| formula | symmetry | system | theory | remark | result |
|---|---|---|---|---|---|
| hydroxylated α-Al2O3(0001), with 15.3 bridging OH per nm² | - | reaction O-H* + BEt3 → O-BEt2* + C2H6 (first ligand exchange), 1.37 nm² cell | r2SCAN+rVV10 | not checked against measurements | reactant adsorption energy (negative if bound) -0.80 eV; overall reaction energy at the most favourable site found (isolated reactants → isolated products) -1.31 eV |
| a-InGaZnO (In:Ga:Zn = 2:3:1) | - | O atom (bonded to 1 In and 2 Ga; 2.32 Å from the defect) at an O vacancy holding one H (charge -1; as H on metal; the missing O was bonded to 1 In, 2 Ga and 1 Zn; nearest metals Zn at 1.6 Å, Ga at 2.0 Å, Ga at 2.1 Å, In at 2.5 Å and Ga at 2.9 Å) | DFT (r2SCAN) | not checked against measurements; a learned potential made the glass; it may ionize in a larger cell; metals trap two of the electrons, and in HSE06 such forms are almost never as stable as charge +1; without the cell's charged background, about 0.2 eV higher per unit of positive charge; with the core hole its sign may differ | initial-state ΔBE(O 1s) vs. the O mean in the defect-free film 0.08 eV; initial-state ΔBE(O 1s) vs. the same atom without the defect 0.54 eV |
| clean Cu(111) surface | - | one impact of a neutral 50 eV Ar atom, normal impact, aim point at in-plane distances of 1.39 and 1.43 Å from two outermost-layer Cu atoms, sample at 0 K, depths referenced to the topmost host atom, negative outward | r2SCAN molecular dynamics | one trajectory, not a mean | instantaneous separation r between the projectile and its nearest neighbour at 0.8 fs 3.97 Å; instantaneous separation r between the projectile and its nearest neighbour at 5 fs 3.37 Å; instantaneous separation r between the projectile and its nearest neighbour at 9.2 fs 2.80 Å; instantaneous separation r between the projectile and its nearest neighbour at 13.4 fs 2.26 Å; instantaneous separation r between the projectile and its nearest neighbour at 17.8 fs 1.80 Å; instantaneous separation r between the projectile and its nearest neighbour at 22.7 fs 1.55 Å |
| Os | P63/mmc | Re migration by the vacancy mechanism, on Os's site, paired with a vacancy of Os | PBEsol on r2SCAN geometries | the same calculation in r2SCAN missed its lab check on differences between solutes | diffusion activation energy at the equilibrium vacancy concentration 6.78 eV; activation energy of diffusion at a fixed vacancy concentration 3.30 eV |
| α-cristobalite SiO2(101) slab bearing 4.9 single silanols (≡Si-OH) per square nanometer of surface | - | band of the O-H stretch of hydrogen-bonded OH bonded to Si (one mode per cell) at the reacting site before the step O-HfCl3* + H2S → O-HfCl2(SH)* + HCl (earlier: HfCl4 binds at O-H and loses Cl as HCl), A_cell = 1.6 nm² | DFT (PBEsol) | not checked against measurements; rough, from few k-points | sum of the two in-plane components of the infrared intensity per cell 770 km/mol |
| OH-terminated m-HfO2(001) (7.6 bridging OH nm⁻²) | - | C atom (in C3H8HfN; bonded to 3 H and C) of the adsorbed product of the step O-H* + (O)2Hf(NEtMe)2* → (O)3Hf(NEtMe)* + HNEtMe (earlier: Hf(NEtMe)4 binds at O-H and loses NEtMe as HNEtMe, then the grafted group loses NEtMe as HNEtMe to another O-H), adsorbate coverage of 0.95 per nm² | r2SCAN on r2SCAN+rVV10 geometries | the product may have lower forms | atoms-in-molecules (AIM) charge on C in the ground state -0.04 e; final-state partial charge on C from Bader analysis, including the charge of the core hole -1.13 e; adsorbate's uptake of Bader electrons in response to core ionisation (overstates the charge transfer) 0.13 |
| W(110) with 0.9 F per nm² on its terrace | - | etch step *WO + *F → WOF(g) (the W is an adatom, and takes F from the terrace), 1.13 nm² cell | r2SCAN+rVV10 | not checked against measurements | ΔE_rxn with the product adsorbed in its lowest-energy form found -1.03 eV |
| OH-terminated m-ZrO2(-111) (4.5 bridging OH nm⁻²) | - | Si atom (bonded to 2 H and N, and to 2 O of the surface) of intact adsorbed SiH3(NiPr2), adsorbate coverage of 0.75 per nm² | r2SCAN ΔSCF on r2SCAN+rVV10 geometries | not checked against measurements; a bond of the surface opens | Si 2p3/2 XPS chemical shift vs. the Si atom bonded to 3 H and N in the free SiH3(NiPr2) molecule -0.93 eV; initial-state contribution to the Si 2p3/2 core-level shift relative to Si bonded to 3 H and N in gaseous SiH3(NiPr2) 0.66 eV; final-state (screening) contribution to the Si 2p3/2 core-level shift relative to Si bonded to 3 H and N in gaseous SiH3(NiPr2) -1.59 eV |
| gaseous Mo(NH3) | - | name: amminemolybdenum | PBE0-D3(BJ)//ωB97X-D3(BJ) | not checked against measurements | VDE (anion optimizes to a loose complex of fragments) 0.54 eV |
| otherwise H-passivated Si(110) surface | - | reaction SiHCl3(g) → SiHCl2* + Cl* (dissociative adsorption) at two top atoms that face each other across a trough (bare Si and bare Si), lateral cell area of 1.25 nm² | RPBE//r2SCAN+rVV10 | not checked against measurements | adsorption energy before reaction (negative if bound) 0.16 eV; E_rxn (product vs. separated reactants) -1.32 eV |
| amorphous In-Ga-Zn oxide (In:Ga:Zn = 2:1:3) | - | O atom (neighbours Ga at 1.84 Å (which has 4 O), In at 2.01 Å (4 O), In at 2.31 Å (6 O)), defect-free, quenched sample 6, 1 eV broadening, energy scale calibrated to ZnO's measured peak | r2SCAN with half a core hole | such values missed their lab check; a learned potential made the glass | leading-edge position of the O K-edge XAS at σ_abs = 0.25 Mb 531.06 eV; normalized first moment of the O K-edge XAS spectrum over 528–548 eV 538.73 eV; O K-edge NEXAFS peak position (1st of 3) 535.3 eV; O K-edge XAS peak position (peak 2 of 3) 538.3 eV; hν at O K-edge XAS peak 3 of 3 545.6 eV |
| pristine (11-20) facet of AlN | - | reaction GaCl3(g) → GaCl2* + Cl* (dissociative adsorption; GaCl2 goes to the Al atom and Cl to the N atom) at two bonded surface atoms (bare Al and bare N), lateral cell size 1.07 nm² | r2SCAN+rVV10 | this method missed its lab check on barriers; other bonds change too | barrier ΔE‡ to the back reaction 0.45 eV |